Ge–Ge bond cleavage by water in the Ge cluster model Ge(OH)3-GeH3 in the aqueous phase (3 additional explicit water molecules, pure water, associative mechanism) was studied in LC-ωPBE-D3(BJ)/SMD//B3LYP-D4 (remark: this method missed its lab check; in ωB97M-V/SMD it lies below a neighboring minimum, so is no barrier from that side), where its ΔG_TS1 vs. isolated reactants (Ge–O bond making plus 2 H transfers, T = 25 °C) equals 82.9 kJ/mol.
A free-standing 1.01 nm diameter [110] nanowire of CoSi2 [Fm-3m] (24 atoms per repeat, as Co8Si16) was studied in DFT-r2SCAN (remark: magnetic here, unlike the bulk, perhaps spuriously), where its average relaxation-induced bond strain with respect to the ideal as-cut geometry equals -1.4 % and its maximum internuclear distance across the wire equals 9.2 Å.
Within PBEsol on r²SCAN+rVV10 geometries, La substituting for Hf at the 180° domain wall on (010) in ferroelectric orthorhombic (Pca2_1) Hf0.5Zr0.5O2 (Pbca-type DW (tetragonal-mode reversal, no polar-layer shift), alternating (001) cation planes, charge state -1, defect site (0, 0, 0) of the nonpolar parent, 53 Å² of DW per defect, DW migration with O crossing the cation plane) (remark: not checked against measurements; uncorrected for its images' field, which can attract the wall) is found to have a domain-wall step barrier through the defect, easier direction of 0.737 eV, an activation energy for the domain wall to step through the defect (harder direction) of 0.820 eV, an E_a for domain-wall motion past the defect (overall, easy direction) of 0.838 eV and a highest overall energy barrier for domain-wall motion past the defect in the harder direction of 0.909 eV.
(tert-butylimido)tris(dimethylamido)tantalum adsorbed on clean Mo(110) surface (10 Pa gas pressure, 1.12 nm² cell) was studied in transition-state theory on r²SCAN+rVV10, where its log10(θ) at adsorption-desorption equilibrium for the intact molecule, 250 °C, reactions ignored equals 0.0.
gaseous PH2(OMe) (name: methoxyphosphine) was studied in r²SCAN-D4//ωB97X-D3(BJ) (remark: not checked against measurements), where its ionisation energy (vertical) equals 9.81 eV and its IP_ad equals 8.67 eV.
The reaction Si-CH3 + H2O → Si-OH + CH4 of one molecule with one Si-CH3 bond in low-k organosilicate glass (SiCOH) with a 2:3 CH3:Si ratio (Si27C18O45H54 supercell) (attack on Si bonded to 3 O and 1 C, cleaving one 1.84 Å bond to C that carries 3 H and 1 Si, at 107°, 112° and 113° to that bond, site chosen for low product energy) was studied in r²SCAN on r²SCAN+rVV10 geometries (remark: the same calculation in r2SCAN+rVV10 missed its lab check on reaction energies; the glass is a bond-switching model), where its E_products − E_reactants (free molecule and empty glass as reactants, byproduct removed to the gas phase) equals -1.44 eV.
An ordered alloy formed by replacing 1 out of every 6 Al atoms with Ga in AlN (aluminum nitride) [P63mc, no. 186] (hexagonal wurtzite, P31m-symmetric Al5GaN6 cell with no net charge, shear deformation in the (10-10)[-12-10] system, otherwise stress-free) was studied in DFT-PBEsol, where its true (Cauchy) shear stress when sheared by 21% equals 17.3 GPa, its true (Cauchy) shear stress when sheared by 22.9% equals 17.4 GPa, its true (Cauchy) shear stress when sheared by 24.5% equals 17.4 GPa, its true (Cauchy) shear stress when sheared by 26.2% equals 16.9 GPa and its true (Cauchy) shear stress when sheared by 28% equals 15.9 GPa.
A Zn atom (neighbours O at 1.91, 1.91, 1.97 and 2.05 Å; nearest metal In at 2.93 Å) in amorphous InGaZnO4 quenched at 270 K/ps (defect-free, melt-quenched sample 4) was studied in HSE06 ΔSCF on r²SCAN geometries (remark: not checked against measurements; a learned potential made the glass), where its core-electron binding energy shift ΔCEBE of Zn 2p from the Zn mean in the defect-free film equals -0.16 eV.
Within a collision-limit estimate on ωB97M(2)//PBE0-D3(BJ), the gas-phase reaction GaCl(OiPr)2 → GaCl(OiPr) + OiPr (remark: not checked against measurements) is found to have a maximum possible log10 k∞ at 200 °C, k∞ in s⁻¹ of -21.9, a maximum possible log10 k∞ at 300 °C, k∞ in s⁻¹ of -14.5 and a maximum possible log10 k∞ at 400 °C, k∞ in s⁻¹ of -9.4.
A surface O atom (bonded to 3 Ru, and to Al of the adsorbate; 0.1 Å above the adsorbate-free surface's top heavy atom) beside intact adsorbed Al(NMe2)3 on Ru(0001)-(2×2) with 0.25 ML of O in hcp sites (adsorbed at an areal density of 0.99/nm²) was studied in r²SCAN ΔSCF on r²SCAN+rVV10 geometries (remark: its lab check passed, but had no case like this), where its oxygen 1s electron binding energy below the Fermi level after calibration against a single experimental peak equals 530.81 eV.
a vacuum-separated Hf0.5Zr0.5O2 (010) slab containing 6 cation planes and constructed from the non-centrosymmetric orthorhombic structure (space group Pca2_1) (polar axis c, Hf and Zr in alternate planes, with 1 × (3 O replaced by 2 N) on each face per 27 Å² cell) was studied in PBEsol on r²SCAN+rVV10 geometries (remark: not checked against measurements), where its surface energy γ (mean of both faces, relative to the crystal and free NH3 and H2O at 0 K) equals 4.5 J m⁻², its formation energy relative to bulk monoclinic P21/c and gas-phase NH3 and H2O at 0 K equals 1308.5 meV per cation, its parent-crystal ΔE vs. bulk monoclinic (P21/c) equals 55.2 meV per cation, its substitution energy relative to the bare film per 3 O replaced with 2 N, with NH3 as reactant and H2O as product (negative if favourable) equals 4.527 eV and its vacuum-level difference ΔE_vac between the two sides (absolute value) equals 1.26 eV.
Within HSE06 on r²SCAN+rVV10 geometries, single-layer NbOBr2 with the NbOI2-type structure (at +4% strain along the metal-oxygen chain axis with the other axis held, relaxed from a polar start) (remark: not checked against measurements) is found to have a valence band maximum relative to the vacuum above (at X) of -6.373 eV and an E_C(Y) − E_vac,top of -4.195 eV.
The reaction [C6H6N]* + Ru(EtCp)2 → EtCp* + [C6H6N]Ru(EtCp) (Ru(EtCp)2 = bis(ethylcyclopentadienyl)ruthenium) at a full inhibitor layer of aniline (bound by aniline + OH* → C6H6N* + H2O; 4.2 per nm²) on Cu2O(100) with 5.6 bridging OH per nm² (a model of copper's native oxide) (1.43 nm² cell) was studied in rev-vdW-DF2//r²SCAN+rVV10 (remark: not checked against measurements; a surface atom is drawn up, over an unknown barrier; from a constrained structure, not a true saddle), where its E_TS − E(separated reactants) equals 4.73 eV and its ΔE‡ (from the adsorbed state) equals 5.35 eV.
Within DFT-r2SCAN, B on Ga's site in wurtzite GaN [P63mc] is found to have a Q_Bader(B), q = 0 of 2.20 e.
Tantalum at an interstitial site (Ta_{i}) in 4H-SiC [P63mc, no. 186] (lowest-energy configuration for each charge state) was studied in DFT-HSE06 (remark: not checked against measurements), where its change in defect formation energy at -1.5% volumetric strain under hydrostatic deformation, charge state +1, Fermi level at the VBM equals 400 meV, its change in defect formation energy at +1.5% volumetric strain under hydrostatic deformation, charge state +1, Fermi level at the VBM equals -387 meV, its change in defect formation energy at -2% biaxial strain in the (001) plane for charge state +1, with the Fermi level at the VBM equals 933 meV, its formation enthalpy change of the defect in charge state +1 with uniaxial loading along [100] to -1% strain, preferred orientation, Fermi energy at the valence-band edge equals 231 meV and its formation enthalpy change of the defect in charge state +1 with uniaxial loading along [100] to +1% strain, preferred orientation, Fermi energy at the valence-band edge equals -159 meV.
the reaction Ta((CH3)3CN)(N(CH3)2)(NH)* → Ta((CH3)3CN)(N(CH3)2)N* + H* on N-terminated ε-TaN(10-11) was studied in r²SCAN+rVV10//rev-vdW-DF2 (remark: this method puts whole depositions too far uphill), where its reaction energy with each species adsorbed separately equals -0.57 eV.
Within ωB97X-D3(BJ), gaseous HfCl(OH)3⁺ (doublet, cation of: chlorotrihydroxohafnium) is found to have a minimum Hirshfeld spin population ρ_s of an individual OH ligand of 0.00 and a maximum Hirshfeld spin population on a single hydroxo ligand of 0.44.
The etch step (*O)3Si(OH) + H2O(g) + NH3(g) → (*O)2Si(OH)2 + *OH + NH3(g) (H2O breaking the Si-O back bond, with NH3 as the proton's relay) on amorphous SiO2 surface bearing 4.1 OH per square nanometer (reacting Si initially has O nearest neighbors at 1.59, 1.62, 1.64 and 1.65 Å and loses its bond to the one at 1.62 Å, 1.45 nm² cell) was studied in RPBE//r²SCAN+rVV10 (remark: not checked against measurements; one patch of a glass that a learned potential made; one site of one small amorphous model; the surface is metastable, as it has a lower form), where its pre-reaction coadsorption energy of the two molecules (negative values indicate binding) equals -0.97 eV, its E_rxn (non-interacting products minus non-interacting reactants) equals 0.68 eV, its energy of reaction for the most favourable site examined, with reactants and products at infinite separation equals -1.04 eV and its energy of the adsorbed products relative to the separated reactants equals 0.38 eV.
Within PW6B95-D3(BJ)//ωB97X-D3(BJ) (ωB97X-V for some structures), ligand exchange between RuCl4 and SiH3N(CH3)2 to give Ru(N(CH3)2)Cl3 and SiH3Cl in the gas phase (remark: not checked against measurements; a ground state's spin is unsure) is found to have an enthalpy of the singlet transition state relative to the separated reactants at 298 K of -35.2 kJ/mol.
the gas-phase dissociative electron attachment e⁻ + GeMe(SiH3) → GeMe + SiH3⁻ was studied in B2GP-PLYP-D3(BJ)//ωB97X-D3(BJ) (remark: not checked against measurements), where its thermodynamic threshold energy at 0 K equals 1.15 eV.
the gas-phase reaction MoO2(NEtMe)2 → MoO2(NEtMe) + NEtMe was studied in PBE0-D3(BJ), where its d_reactant(Mo-N), leaving ligand equals 1.933 Å, its total Mayer-Wiberg bond order to the leaving ligand equals 0.92, its inverse compliance constant of the breaking bond equals 375 N/m, its sum of Bader atomic charges over the leaving ligand in the reactant equals -0.37 e and its D_e (frozen fragment geometries) equals 359 kJ/mol.
Within DFT-r2SCAN, Sc-doped wurtzite AlN with Sc on 27.1% of cation sites (zero stress, single Al35Sc13N48 SQS, homogeneous polarization switching via the nonpolar h-BN-like phase) (remark: not checked against measurements) is found to have a ferroelectric switching energy barrier of 116.7 meV per formula unit and an end-point energy difference of the switching path (final minus initial) at fixed dopant arrangement of 3.0 meV per formula unit.
Within r²SCAN-D4//ωB97X-D3(BJ), the exchange reaction WOCl4(g) + AlH(CH3)2(g) → WH(O)Cl3(g) + Al(CH3)2Cl(g) (remark: not checked against measurements) is found to have a ΔH_rxn at 298 K of -89.0 kJ/mol.
tetragonal HfO2 in P42/nmc with Ce on 6.25% of cation sites, dopants filling adjacent cation planes in sequence, normal to b of the polar phase (unstrained Hf30Ce2O64 supercell) was studied in DFT-r2SCAN (remark: not checked against measurements), where its direction-averaged optical permittivity equals 4.88.